First-principles data

Within MS-B86bl, Pt2Ni2CuRu3 (Fmmm, no. 69) ((001) plane strained biaxially by +2%) is found to have a N(E) within ~0.2 eV of EF of 1.519 states/eV per atom.
WNi3 (I4/mmm, no. 139) was studied in vdW-DF2, where its N(E) within ~0.2 eV of EF equals 0.803 states/eV per atom and its average Fermi velocity equals 2.823 10⁵ m/s.
NiCu3Ag2 (P-3m1) (+2% uniaxial strain along [0001], other dimensions held) was studied in r²SCAN, where its N(E) within ~0.2 eV of EF equals 0.451 states/eV per atom, its total energy per atom referenced to zero strain equals 3.718 meV per atom and its tension-positive uniaxial stress equals 4.092 GPa.
TaSi (P213, no. 198) was studied in HSE06, where its N(E) within ~0.2 eV of EF equals 0.236 states/eV per atom.
Within HISS+SOC, LaRhP (I41md, no. 109) (uniaxial strain ε = -1.6% along [110]) is found to have a N(E) within ~0.2 eV of EF of 0.359 states/eV per atom, a total energy per atom referenced to zero strain of 2.173 meV per atom and a tension-positive uniaxial stress of -2.171 GPa.
PtAlSi (P4/nmm, no. 129) was studied in TASK, where its N(E) within ~0.2 eV of EF equals 0.290 states/eV per atom.
Within HSE06, MnRh2Ga (Fm-3m) (-1.5% uniaxial strain along [001]) is found to have a N(E) within ~0.2 eV of EF of 0.267 states/eV per atom, a spin polarization near EF of 5.32 %, a highest spin magnetic moment among all atomic sites of 4.212 μB, a total energy per atom referenced to zero strain of 1.952 meV per atom and a tension-positive uniaxial stress of -3.118 GPa.
Within HSE06, Ti3TaIn2 (P4/mmm, no. 123) (at 7.5 gigapascals) is found to have a N(E) within ~0.2 eV of EF of 0.325 states/eV per atom.
La2Rh4NiPtB2 (I4/mmm) was studied in rev-vdW-DF2, where its N(E) within ~0.2 eV of EF equals 0.149 states/eV per atom.
Ba2SrMg (P4/mmm, no. 123) (constrained to the Ba2SrZn lattice) was studied in r2SCAN+D3(BJ), where its N(E) within ~0.2 eV of EF equals 1.194 states/eV per atom.
LiTiTe2 (P-3m1, no. 164) (constrained to the LiScTe2 lattice) was studied in r2SCAN+SOC, where its N(E) within ~0.2 eV of EF equals 0.436 states/eV per atom, its highest spin magnetic moment among all atomic sites equals 0.949 μB and its largest orbital moment magnitude on any atom equals 0.018 μB.
Within vdW-DF2, Rh2PdZn3 (P4/mmm, no. 123) ((100) plane strained biaxially by -0.5%) is found to have a N(E) within ~0.2 eV of EF of 0.465 states/eV per atom, a total energy per atom referenced to zero strain of 0.365 meV per atom and an average in-plane normal stress (+ tensile, − compressive) of -0.671 GPa.
Nb2TiMo (Fm-3m, no. 225) (constrained to the Nb2WMo lattice) was studied in rSCAN, where its N(E) within ~0.2 eV of EF equals 1.444 states/eV per atom and its average Fermi velocity equals 4.513 10⁵ m/s.
Within LDA, WFe3Si2 (P4/mmm) is found to have a N(E) within ~0.2 eV of EF of 0.537 states/eV per atom.
Within r2SCAN+rVV10, MgTi2Au3 (P4/mmm, no. 123) is found to have a N(E) within ~0.2 eV of EF of 0.638 states/eV per atom, a spin polarization near EF of 21.93 % and a highest spin magnetic moment among all atomic sites of 0.887 μB.
Within PBEsol+U, SrAgSn3 (I4mm) is found to have a N(E) within ~0.2 eV of EF of 0.301 states/eV per atom.